Simulation summary

Task: estimate the r²SCAN molecular dynamics result for the recoil ejection of Mg from the surface of clean (100) surface of MgO (kick 50° from the outward normal at a random open azimuth to the Mg atom, which has 5 Mg-O bonds to the surface and lies 0.04 Å below the highest atom, 1.41 nm² cell at 0 K) (remark: not checked against measurements).
Answer: estimated outward translational energy of the desorbed Mg atom after a recoil of 18.21 eV 0.00 eV, estimated outward translational energy of the desorbed Mg atom after a recoil of 19.21 eV 1.12 eV and estimated outward translational energy of the desorbed Mg atom after a recoil of 24.8 eV 5.84 eV